## Ca2PdH4 (I4/mmm)
PET-MAD-S 1.6 (machine-learned potential) results
remark: without LO-TO splitting
highest Γ-point phonon frequency: 1788 cm⁻¹

## Pb4S2SeTe (#99)
HSE06 results
computed smallest valence-to-conduction band gap at the same k-point: 0.924 eV
hole conductivity effective mass (directional harmonic mean): 0.313 m0

## Zr2Pt3In2 (R-3m)
r2SCAN results
electronic density of states near the Fermi level (within about 0.2 eV): 0.531 states/eV per atom

## CoMo2Ti3 (#123)
WC results
electronic density of states near the Fermi level (within about 0.2 eV): 1.109 states/eV per atom
spin polarization ratio near the Fermi energy: -0.47 %
max. atomic spin moment ms: 0.516 Bohr magnetons